First-principles data

Ca3Rh2Ge3O12 in Ia-3d / r2SCAN meta-GGA / incompressibility: 146 GPa